{"compound": "amorphous In-Ga oxide (In:Ga = 1:5)", "system": "O atom (neighbours Ga at 1.87 Å (which has 4 O), Ga at 2.01 Å (5 O), Ga at 2.09 Å (5 O), In at 2.34 Å (6 O); 2.43 Å from the defect) at interstitial H (charge -1; as H on metal; nearest metals Ga at 1.7 Å, In at 2.3 Å, Ga at 2.5 Å, In at 2.8 Å and In at 3.1 Å)", "method": "LAK on r²SCAN geometries", "remark": "such values missed their lab check; a learned potential made the glass; usually not the lowest form at this charge", "NQCC C_Q for ¹⁷O [MHz]": -2.18, "EFG asymmetry parameter η": 0.20}
{"compound": "single Mg_Ir defect on a site 4.6 Å under the stepped (211) surface of Ir", "method": "rev-vdW-DF2", "height of the magnesium atom over the uppermost atoms of the pristine surface [Å]": -4.59, "distance of Mg from the ideal lattice position [Å]": 0.01, "distance from the magnesium atom to its nearest iridium neighbor [Å]": 2.72, "Bader charge of the magnesium atom [e]": 1.55, "largest atomic displacement in the host lattice [Å]": 0.03}
{"compound": "single manganese atom on free-standing graphene with a C monovacancy under a 2% biaxial tensile strain", "method": "HSE06+rVV10 on r²SCAN+rVV10 geometries", "remark": "not checked against measurements", "permeation barrier across the sheet, referenced to the landing site [eV]": 2.12}
{"compound": "reaction Ni(CH2CHCH2)(Cp)* → Ni(Cp)* + CH2CHCH2* on Ni/Si-terminated NiSi(111)", "method": "rev-vdW-DF2", "remark": "this method puts whole depositions too far uphill", "Δ_rE for separately adsorbed species [eV]": -2.65}
{"compound": "α-alumina", "space_group": "No. 167", "system": "Be replacing Al (BeAl), minimum-energy configuration at every charge state", "method": "HSE06", "remark": "the supercell may bias an open shell's anisotropy; not checked against measurements", "biaxial strain coefficient of the formation energy ((001) plane, tensile strain positive) in charge state +1, Fermi energy at the valence-band maximum [meV/%]": 111, "lowest slope of formation energy vs. tensile strain among defect orientations, uniaxial stress along [100], charge +1, Fermi level at the valence band maximum [meV/%]": 32, "max. dE_f/dε over orientations (uniaxial stress ∥ [100], tensile ε > 0, q = +1, E_F = E_VBM) [meV/%]": 45}
{"compound": "TiN(111) with a complete O monolayer at the would-be N positions and 1/3 ML of H bound to O", "system": "reacted BuNH2 (turned into C4H12N (with H from the slab, with no bond to the surface)), θ = 1.08 nm⁻²", "method": "r²SCAN on r²SCAN+rVV10 geometries", "remark": "an idealized termination; other products may be lower", "work function after adsorption [eV]": 2.24}
{"compound": "gallium arsenide", "space_group": "No. 216", "system": "Cr_Ga substitutional defect at a 90° Shockley partial with Ga core, Burgers vector 1/6⟨112⟩, line along ⟨110⟩, glide plane (111), core structure: glide set, with the double-period reconstruction, one defect per 16.0 Å of line", "method": "r2SCAN", "remark": "this method missed its lab check in Si; includes the potential of a charged line, which depends on the cell", "segregation energy to the dislocation with E_F at VBM + 0.21 eV, sign chosen so that positive means attraction [eV]": 0.78, "segregation energy to the dislocation with E_F at VBM + 0.82 eV, sign chosen so that positive means attraction [eV]": 0.47}
{"compound": "amorphous In-Ga-Zn oxide (In:Ga:Zn = 5:1:3)", "system": "O atom (bonded to 2 In and 2 Zn; 3.96 Å from the defect) at an O vacancy (charge +2; the missing O was bonded to 3 In and 1 Zn; nearest metals Zn at 2.1 Å, In at 2.5 Å, In at 2.8 Å, In at 2.9 Å and Zn at 3.2 Å)", "method": "HSE06 on r²SCAN geometries", "remark": "such values missed their lab check; a learned potential made the glass; includes a lasting rearrangement of the glass", "NQCC C_Q for ¹⁷O [MHz]": 1.41}